{"compound": "BaCaZnP2", "space_group": "Cmc21", "method": "r2SCAN+rVV10", "volume [Å^3/atom]": 26.4}
{"compound": "monoclinic palladium telluride Pd₅Te₂", "space_group": "#12", "method": "r²SCAN", "volume [Å^3/atom]": 17.5}
{"compound": "tetragonal Ba₂Au₅Ga₃ intermetallic", "space_group": "#115", "method": "r²SCAN", "volume [Å^3/atom]": 23.3}
{"compound": "monoclinic thallium neptunium bromide Tl₃NpBr₇", "space_group": "#8", "method": "r2SCAN+rVV10", "volume [Å^3/atom]": 33.7}